Calculated properties

reaction AlCpI* → AlI* + (Cp)* on Al-terminated NiAl(100)
functional: harmonic transition-state theory on r2SCAN+rVV10//rev-vdW-DF2
remark: the same calculation in rev-vdW-DF2 missed its lab check on barriers; the barrier may be far too high, as the path may not begin at the reactant's lowest pose; further bonds break past the saddle
log10 kb (s⁻¹ per site, unit coverages) at 300 °C: -0.3

a-In-Zn-O (In:Zn = 2:1) containing an O_i defect, at a site where it rests at charge 0 as a peroxide ion, with O bonded to Zn at 2.02 Å, In at 2.31 Å, and O bonded to In at 2.12 Å, Zn at 2.15 Å, Zn at 2.16 Å
functional: DFT (r2SCAN)
remark: a learned potential made the glass; not checked against measurements, and a related check on crystals missed; a single hole may be bound too weakly; one site in one model; includes a lasting rearrangement of the glass; a lower form of another sort isn't counted
(-1/-2) double acceptor level below the conduction band: 0.63 eV
(-1/-2) double acceptor level above the valence band: 0.15 eV

a free-standing (101) film of 6 cation layers cut from tetragonal (P42/nmc) ZrO2, indexed on a 3.6 × 3.6 × 5.2 Å cell, bare, doped with 2 Lu for Zr and 1 O vacancy per 45 Å² cell, dopants in the outermost cation layer
functional: LDA on r2SCAN+rVV10 geometries
remark: not checked against measurements
energy of solution of Lu from cubic bixbyite Lu₂O₃, releasing monoclinic ZrO₂: -0.350 eV per Lu
ΔE_vac(doped) − ΔE_vac(undoped) with ΔE_vac taken as dopant-side face minus far face: -0.32 eV

gaseous Zr(SiMe3)(OMe)3, name: trimethoxo(trimethylsilyl)zirconium
functional: r2SCAN-D4//ωB97X-D3(BJ)
remark: not checked against measurements; the ion is at best metastable
vertical electron detachment energy of the anion: 0.85 eV

solid Hf(iPr-amd)2Cl2, molecular solid in P21/c, primitive cell of 8 formula units, assumed to pack like the corresponding zirconium compound
functional: rev-vdW-DF2
crystal density: 1.681 g cm⁻³
unit cell dimension along the unique axis: 30.580 Å

hydroxylated anatase TiO2(001), with 4.7 terminal OH per nm², surface Ti atom (bonded to 5 O, and to Cl of the adsorbate; 1.6 Å below the adsorbate-free surface's top heavy atom; one of 2 alike) beside intact adsorbed Si(nPr)Cl3, coverage 0.78 per nm²
functional: r2SCAN+rVV10
remark: the real surface's full reconstruction is left out
shortest Ti–O bond: 1.77 Å
maximum bond distance r_max(Ti–O): 2.14 Å
Ti–Cl(ads) bond length: 2.50 Å

4H-carborundum, Ti_{Si}–Cl_{C} complex, most stable configuration of each charge state
functional: hybrid DFT (HSE06)
remark: not checked against measurements
formation energy relative to the unstrained crystal at -1.5% hydrostatic volume strain, charge +3, Fermi energy at the valence band edge: 312 meV
formation energy relative to the unstrained crystal at +1.5% hydrostatic volume strain, charge +3, Fermi energy at the valence band edge: -307 meV
strain-induced shift in formation energy under -2% in-plane biaxial strain on (001), q = +3, EF = E_VBM: 1272 meV
strain-induced shift in formation energy under +2% in-plane biaxial strain on (001), q = +3, EF = E_VBM: -732 meV
ΔE_form (-1% strain, uniaxial stress ∥ [100], q = +3, EF at VBM, most stable orientation): 400 meV
ΔE_form (+1% strain, uniaxial stress ∥ [100], q = +3, EF at VBM, most stable orientation): -98 meV

SnS-structured monolayer PbSnSSe with Sn and S uppermost and Pb and Se lowermost, diagonal polar distortion, relaxed lattice parameters
functional: DFT (LDA)
remark: not checked against measurements
total energy with respect to the polar structure: 5.85 meV per 4-atom cell

surface reaction CH₃OH_ads → CH₃O_ads + H_ads on Rh(211) with 5.6 × 10¹⁴ cm⁻² of preadsorbed Cl, cell cross-section 1.07 nm^2
functional: harmonic transition-state theory on r2SCAN+rVV10//rev-vdW-DF2
remark: the same calculation in rev-vdW-DF2 missed its lab check on clean surfaces' barriers; the slab's lower magnetic state isn't used
log10(k1/s⁻¹), forward step, T = 200 °C: 4.1
log10(k1/s⁻¹), forward step, T = 300 °C: 5.6
log10(k1/s⁻¹), forward step, T = 400 °C: 6.6
log10 kb (s⁻¹ per site, unit coverages) at 300 °C: 7.9

exchange reaction HfCl₄(g) + GeH₄(g) → HfHCl₃(g) + GeH₃Cl(g)
functional: transition-state theory with Eckart tunneling on ωB97M-V//ωB97X-D3(BJ)
remark: not checked against measurements
log10 rate constant (cm3 molecule-1 s-1, 100 °C, high-P limit): -33.5
log10 rate constant (cm3 molecule-1 s-1, 200 °C, high-P limit): -29.1
log10 rate constant (cm3 molecule-1 s-1, 300 °C, high-P limit): -26.3
log10 rate constant (cm3 molecule-1 s-1, 400 °C, high-P limit): -24.3

bond cleavage in SiH₃CH₃* giving SiH₂CH₃* + H* on Si-terminated C54-TiSi₂(111) after preadsorption of 5.9 I atoms nm⁻², cell cross-section 1.36 nm^2
functional: RPBE//rev-vdW-DF2
remark: the layer has a lower arrangement that the search missed; the layer rearranges into a higher form than its reference, and a lower one may exist
ETS − E(gas-phase reactant): 1.51 eV

a shorted capacitor of polar (Pca21) Hf0.5Zr0.5O2 (001) between N-ended WN(0001) electrodes, 8 cation planes thick, ordered alloy, NiAs-type WN strained to fit the film, abrupt single-domain model, polarization counted from cubic fluorite
functional: RPBE on r2SCAN+rVV10 geometries
remark: not checked against measurements; the electrode is strained by up to 7.2%; the relaxation didn't fully converge; an electrode reconstructed
internal electric field along the film normal (positive along the polarization): 10.6 MV/cm

Fe at the Σ19 (116) symmetric tilt grain boundary about [11̄0] in bcc Mo, most energetically favourable site, 1 impurity atom per 0.61 nm²
functional: DFT (r2SCAN)
nearest Mo neighbour distance from the Fe solute: 2.47 Å
net atomic charge of the Fe solute (Bader): -0.41 e
local magnetic moment of the Fe solute from Hirshfeld analysis: 2.14 μB
Voronoi volume of the Fe solute: 13.6 Å3

gas-phase abstraction SiH(N(CH3)2)3 + O → Si(N(CH3)2)3 + OH
functional: PBE0-D3(BJ) on a saddle from the learned potential OrbMol-v2
remark: not checked against measurements; DFT didn't confirm this saddle
E(TS) − E(separated reactants), triplet path: -33.9 kJ mol⁻¹

hydroxylated m-HfO₂(1̄11) with 2.3 terminal and 2.3 bridging OH groups per nm², reaction O-H* + ZrCl4 → O-ZrCl3* + HCl (first ligand exchange), periodic surface cell, 1.31 nm²
functional: ωB97M-V//r2SCAN+rVV10
remark: not checked against measurements; other bonds change too
E_ads before reaction (negative = bound): -3.22 eV

low quartz (silicon(IV) oxide), Oᵢ–S_{O} complex, charge +1, spin 1/2, about C1 symmetry, nucleus: O with 2 Si at 1.61 to 1.62 Å, 3.2 Å from the atom with the most spin
functional: hybrid DFT (HSE06)
¹⁷O hyperfine coupling (Axx + Ayy + Azz)/3: -7.29 MHz
axial component of the ¹⁷O hyperfine tensor, (A∥ − A_iso)/2: -2.03 MHz
nuclear quadrupole coupling constant of ¹⁷O: -5.35 MHz
EFG asymmetry parameter η: 0.30
local spin population from Voronoi analysis: 0.015 electrons
s-projected spin magnetization within the atom's PAW sphere: 0.001 electrons

indium zinc oxide (amorphous, 1 In per 3 Zn), Zn atom (with a share of the trapped electrons; neighbours O at 1.97, 2.19 and 2.20 Å; nearest metal Zn at 2.45 Å; 2.84 Å from the defect) at interstitial H (charge -1; as a hydroxyl; nearest metals Zn at 2.5 Å, Zn at 2.6 Å, Zn at 2.7 Å, Zn at 2.7 Å and Zn at 2.8 Å)
functional: DFT (r2SCAN)
remark: a learned potential made the glass; it may ionize in a larger cell; metals trap two of the electrons, and in HSE06 such forms are almost never as stable as charge +1; includes a lasting rearrangement of the glass
excess s-electron population in the atomic sphere over that of the same atom in the absence of the defect: 0.05

amorphous InGaZnO_x (In/Ga/Zn molar ratio 1/4/1), Ga atom (with a share of the trapped electrons; neighbours O at 1.88, 1.94 and 1.96 Å; nearest metal Ga at 2.59 Å; 1.41 Å from the defect) at an O vacancy (charge 0; the missing O was bonded to 3 Ga and 1 Zn; nearest metals Ga at 1.4 Å, Ga at 1.8 Å, Ga at 2.4 Å, Zn at 2.5 Å and Ga at 3.7 Å)
functional: HSE06 ΔSCF on r2SCAN geometries
remark: not checked against measurements; a learned potential made the glass
ΔEB(Ga 2p) with respect to the pristine-film Ga average: -0.81 eV

aqueous-phase Si–H bond breaking induced by F⁻ in the Si(SiH₃)₃–H cluster representing Si, adduct-free direct alternative to the lowest reaction path identified, at 1 M etchant with 4 more explicit waters
functional: LC-ωPBE-D3(BJ)/SMD//B3LYP-D4
remark: this method missed its lab check
largest free energy barrier at 25 °C measured from the reactants or any preceding minimum: 137.9 kJ mol⁻¹

Zn(C₂H₅)₂* on Ru(0001) at an acac precoverage of 2.5 nm⁻², 1.59 nm² cell, acac: acetylacetonate
functional: RPBE//rev-vdW-DF2
remark: the same calculation in rev-vdW-DF2 missed its lab check on clean surfaces; an adsorbed state may be short-lived; only a state on top of the layer, and a chemisorbed one may have been missed
adsorption energy, with more negative values meaning stronger binding: 0.44 eV

wolfram in Im3̄m, ordered Mo-for-W substitution (1 per 16 W sites), neutral W₁₅Mo supercell, space group Pm-3m, uniaxial tension along [100], transverse stresses relaxed
functional: DFT (r2SCAN)
strain energy at 1% tensile strain: 2.1 meV/atom
strain energy at 2.5% tensile strain: 12.6 meV/atom
strain energy at 5% tensile strain: 47.9 meV/atom
strain energy at 7.5% tensile strain: 101.5 meV/atom
strain energy at 10% tensile strain: 168.0 meV/atom
strain energy at 12.5% tensile strain: 239.8 meV/atom

gaseous TeMe(SH), name: methyl(sulfanyl)tellurium
functional: binary-encounter-Bethe (BEB) theory on G0W0 levels//ωB97X-D3(BJ)
remark: not checked against measurements
Maxwellian electron-impact ionization rate coefficient at Te = 2 eV: 9.1e-16 m³/s
Maxwellian electron-impact ionization rate coefficient at Te = 3 eV: 5.6e-15 m³/s
Maxwellian electron-impact ionization rate coefficient at Te = 5 eV: 2.8e-14 m³/s
Maxwellian electron-impact ionization rate coefficient at Te = 10 eV: 1.2e-13 m³/s

interstitial Ag atom in porous organosilicate glass (SiCOH) with two methyls per three Si atoms, mean over the most stable site of each cell
functional: DD-PBE0 on r2SCAN geometries
remark: not checked against measurements; the glass is a bond-switching model; this method may prefer other sites
(+2/+1) double donor level above the valence band: 1.32 eV

gaseous Ti(NHMe)(NMe2)3, name: tris(dimethylamido)(methylamido)titanium
functional: ωB97X-D3(BJ)
Hirshfeld atomic charge of Ti: 0.51 e
Hirshfeld charge on the methylamido ligand: -0.16 e
Hirshfeld group charge per coordinated dimethylamide: -0.12 e